Computed values

Calculations on the transition state for the gas-phase ligand-exchange reaction Hf(C2H5)Cl3 + Zn(C2H5)2 → Hf(C2H5)2Cl2 + Zn(C2H5)Cl (singlet path) with ωB97X-D3(BJ) yield a Hf···Cl separation in the bond undergoing cleavage of 2.59 Å, a Hf-Cl Mayer bond order (breaking bond) of 0.54, a Zn···C separation in the bond undergoing cleavage of 2.31 Å, a Zn-C Mayer bond order (breaking bond) of 0.33, an interatomic distance R(Hf-C) of the incipient bond of 2.31 Å and a MBO of the forming Hf–C bond of 0.78.
With ωB97X-D3(BJ), we obtain for the gas-phase reaction between HfCl4 and GeH3 yielding HfCl3 and GeH3Cl by abstraction a d(Hf-Cl) for the reacting bond of reactant 1 of 2.31 Å, a Mayer's bond order for the reacting hafnium-chlorine bond in the first-listed reactant of 1.17 and a Hirshfeld partial charge on the Hf atom of the first reactant of 0.66 e.